First-principles data

Q: What does rev-vdW-DF2 give for SiH3SiH2SiH2 adsorbed on Co/Si-terminated CoSi(100) precovered with 1.9 (EtCp) per nm² (lateral cell area: 1.56 nm²)?
A: The net Bader charge on the adsorbate is -0.01 e, the work function change on adsorption is 0.09 eV and the highest harmonic wavenumber of the adsorbate is 2112 cm-1.

Task: estimate the rev-vdW-DF2 result for atomic I adsorbed on Si-terminated CoSi2(111) precovered with 1.8 PF3 per nm² (1.12 nm² cell).
Answer: net Bader charge on the adsorbate -0.24 e, work function change on adsorption -0.18 eV and highest harmonic wavenumber of the adsorbate 115 cm-1